Compound & Theory & Remark & Result & lab value \\
\hline
C2/m TaAs2(20-1) on Amm2 BaTiO3(010) & r2SCAN+rVV10 with HSE06 band edges & this method failed a lab check: a barrier's change between two metals on one substrate & n-type Schottky barrier height 0.168 eV; p-type Schottky barrier height 3.35 eV & - \\
TiSi2(111) [Fddd]/monoclinic Al2O3(100) stack & r2SCAN+rVV10 with HSE06 band edges & this method failed a lab check: a barrier's change between two metals on one substrate & n-type Schottky barrier height 2.94 eV; p-type Schottky barrier height 3.70 eV & - \\
Au on top of Ge(110) & r2SCAN with HSE06 band edges & - & n-type Schottky barrier height 0.599 eV; p-type Schottky barrier height 0.0537 eV & Au on Ge: Schottky barrier for electrons 0.58 eV (n-type, current-voltage), Schottky barrier for holes 0.07 eV (interface Fermi level relative to valence-band maximum) \\
Fm-3m Ag(111) on P-1 Bi4O7(110) & r2SCAN+rVV10 with HSE06 band edges & this method failed a lab check: a barrier's change between two metals on one substrate & n-type Schottky barrier height 0.618 eV; p-type Schottky barrier height 1.47 eV & - \\
Be(0001)/Ag2SO4(001) stack & r2SCAN+rVV10 with HSE06 band edges & this method failed a lab check: a barrier's change between two metals on one substrate & n-type Schottky barrier height 1.08 eV; p-type Schottky barrier height 2.08 eV & - \\
Au on top of AlGaSb2(001) & r2SCAN with HSE06 band edges & this method failed a lab check: a barrier's change between two contacts on one III–V crystal; this method failed a lab check: a barrier's change between two nitrides or other such compounds on Si or Ge & n-type Schottky barrier height 0.540 eV; p-type Schottky barrier height 0.308 eV & - \\
amorphous Ca2Sc2O5 on GaN & r2SCAN with hybrid band edges & a learned potential made the glass; this method failed a lab check: barrier for electrons & CBO (Ca2Sc2O5 minus GaN) 1.50 eV & - \\
Ru(10-11)/SrO(100) stack & r2SCAN+rVV10 with HSE06 band edges & this method failed a lab check: a barrier's change between two metals on one substrate & n-type Schottky barrier height 2.23 eV; p-type Schottky barrier height 2.54 eV & - \\
TiAl(101)/SrMg2Sb2(0001) stack, lattice match 2 & r2SCAN+rVV10 with HSE06 band edges & this method failed a lab check: a barrier's change between two metals on one substrate & n-type Schottky barrier height 0.424 eV; p-type Schottky barrier height 0.870 eV & - \\
Nb3Te4(10-10)/SiO2(001) [P41212] stack & r2SCAN+rVV10 with HSE06 band edges & this method failed a lab check: a barrier's change between two metals on one substrate & n-type Schottky barrier height 2.95 eV; p-type Schottky barrier height 4.60 eV & - \\
CoPt(001)/AlInP2(100) [zincblende (110)] stack, lattice match 2 & r2SCAN+rVV10 with HSE06 band edges & this method failed a lab check: a barrier's change between two metals on one substrate & n-type Schottky barrier height 1.23 eV; p-type Schottky barrier height 0.958 eV & - \\
P63/mmc Zn(0001) on Pmn21 Ag3AsS4(010) & r2SCAN+rVV10 with HSE06 band edges & this method failed a lab check: a barrier's change between two metals on one substrate & n-type Schottky barrier height 0.457 eV; p-type Schottky barrier height 1.13 eV & - \\
Na on top of AlSb(110) & r2SCAN with HSE06 band edges & this method failed a lab check: a barrier's change between two contacts on one III–V crystal; this method failed a lab check: a barrier's change between two nitrides or other such compounds on Si or Ge & n-type Schottky barrier height 0.660 eV; p-type Schottky barrier height 0.911 eV & - \\
Pm-3m YMg(100) on I41/amd BaCu2O2(001) & r2SCAN+rVV10 with HSE06 band edges & this method failed a lab check: a barrier's change between two metals on one substrate & n-type Schottky barrier height 0.150 eV; p-type Schottky barrier height 2.43 eV & - \\
a-Hf2Tm2O7/4H-SiC & r2SCAN with hybrid band edges & a learned potential made the glass; this method failed a lab check: barrier for electrons; 4f levels left out & CBO (Hf2Tm2O7 minus 4H-SiC) 0.545 eV & - \\
BaPd(010)/K2S(110) stack, lattice match 3 & r2SCAN+rVV10 with HSE06 band edges & this method failed a lab check: a barrier's change between two metals on one substrate & n-type Schottky barrier height 0.317 eV; p-type Schottky barrier height 3.04 eV & - \\
Ti3AlN(110)/MnF2(100) stack & r2SCAN+rVV10 with HSE06 band edges & this method failed a lab check: a barrier's change between two metals on one substrate & n-type Schottky barrier height 2.12 eV; p-type Schottky barrier height 2.70 eV & - \\
Al(110)/SrTa2O6(100) stack & r2SCAN+rVV10 with HSE06 band edges & this method failed a lab check: a barrier's change between two metals on one substrate & n-type Schottky barrier height 0.182 eV; p-type Schottky barrier height 4.62 eV & - \\
MgAg(100)/zinc-blende BN(110) stack & r2SCAN+rVV10 with HSE06 band edges & this method failed a lab check: a barrier's change between two metals on one substrate & n-type Schottky barrier height 2.11 eV; p-type Schottky barrier height 3.68 eV & - \\
PtSi on top of GaSb(110) & r2SCAN with HSE06 band edges & this method failed a lab check: a barrier's change between two contacts on one III–V crystal; this method failed a lab check: a barrier's change between two nitrides or other such compounds on Si or Ge & n-type Schottky barrier height 0.397 eV; p-type Schottky barrier height 0.140 eV & - \\
Ag(100)/MgTe2O5(010) stack & r2SCAN+rVV10 with HSE06 band edges & this method failed a lab check: a barrier's change between two metals on one substrate & n-type Schottky barrier height 1.00 eV; p-type Schottky barrier height 2.27 eV & - \\
Ta2GaC(0001)/CaTiO3(100) stack & r2SCAN+rVV10 with HSE06 band edges & this method failed a lab check: a barrier's change between two metals on one substrate & n-type Schottky barrier height 0.114 eV; p-type Schottky barrier height 3.81 eV & - \\
monolayer antimonene on VSe2 & r2SCAN+rVV10 with HSE06 band edges & this method failed a lab check: a barrier's change between two contacts, against spectra & n-type Schottky barrier height 1.30 eV; p-type Schottky barrier height 0.167 eV & - \\
Ni(111) in contact with rhombohedral trifluoride-type AlF3(11−20) & r2SCAN+rVV10 with HSE06 band edges & - & n-type Schottky barrier height 1.89 eV & - \\
Gd on Si(111) & r2SCAN with HSE06 band edges & 4f levels left out & n-type Schottky barrier height 0.300 eV; p-type Schottky barrier height 0.819 eV & Gd on Si: Schottky barrier for electrons 0.37 eV (n-type; contact is a silicide of the listed metal) \\
IrO2(100)/ZnAl2O4(110) stack & r2SCAN+rVV10 with HSE06 band edges & this method failed a lab check: a barrier's change between two metals on one substrate & n-type Schottky barrier height 3.87 eV; p-type Schottky barrier height 2.17 eV & - \\
TiSe2(0001)/BaPdS2(110) stack & r2SCAN+rVV10 with HSE06 band edges & this method failed a lab check: a barrier's change between two metals on one substrate & n-type Schottky barrier height 0.614 eV; p-type Schottky barrier height 0.588 eV & - \\
Fm-3m Pt(111) on R-3 CaSnO3(0001) & r2SCAN+rVV10 with HSE06 band edges & this method failed a lab check: a barrier's change between two metals on one substrate & n-type Schottky barrier height 2.77 eV; p-type Schottky barrier height 2.03 eV & - \\
Ti3B4(001)/NaHF2(01-12) stack & r2SCAN+rVV10 with HSE06 band edges & this method failed a lab check: a barrier's change between two metals on one substrate & n-type Schottky barrier height 0.393 eV; p-type Schottky barrier height 9.02 eV & - \\
Ag(111) on LiCl(001) (rock salt structure) & r2SCAN+rVV10 with HSE06 band edges & - & n-type Schottky barrier height 3.77 eV & - \\
LaH2(111)/AlGaN2(010) [wurtzite (10-10)] stack & r2SCAN+rVV10 with HSE06 band edges & this method failed a lab check: a barrier's change between two metals on one substrate & n-type Schottky barrier height 1.73 eV; p-type Schottky barrier height 2.66 eV & - \\
I4/mmm MoSi2(101) on P63/mmc YSF(10-10), fit 2 & r2SCAN+rVV10 with HSE06 band edges & this method failed a lab check: a barrier's change between two metals on one substrate & n-type Schottky barrier height 1.18 eV; p-type Schottky barrier height 2.35 eV & - \\